[r2SCAN+rVV10] Ir_2 on TiN(111) with the next N plane completely substituted by NH groups, lowest in energy among the heaped or upright isomers (remark: an idealized termination): smallest Ir-Ir separation within the cluster = 2.21 Å, minimum distance to surface N atoms = 2.08 Å, cluster charge by Bader (QTAIM) partitioning = 0.06 e, total Hirshfeld spin moment of the cluster = 0.0 μ_B, metal–support adhesion energy of the whole cluster, with the free cluster held in its adsorbed shape (positive if bound) = 2.76 eV
[RPBE-D3(0) on r2SCAN+rVV10 geometries] one Cl atom on free-standing graphene with a single C vacancy (remark: barely checked against measurements): binding energy Eb at the lowest-energy site (with respect to the isolated atom, positive for binding) = 3.17 eV, energy relative to ½ Cl2 (at its deepest site) = -1.87 eV
[PBE0-D3(BJ)//ωB97X-D3(BJ)] RhH → Rh + H (gas phase) (remark: not checked against measurements; a ground state's spin is unsure; an atom's spin-orbit lowering may be too small): D_0 = 2.80 eV
[harmonic transition-state theory on optB88-vdW//rev-vdW-DF2] the reaction CH3C(O)NC* → CH3CO* + CN* on Ru(0001) (remark: the same calculation in rev-vdW-DF2 missed its lab check on barriers): lg(k_fwd/s⁻¹) at 200 °C = 2.8, lg(k_fwd/s⁻¹) at 300 °C = 4.5, lg(k_fwd/s⁻¹) at 400 °C = 5.8, lg(k_rev/s⁻¹) at 300 °C, site-normalised, unit coverages = 3.7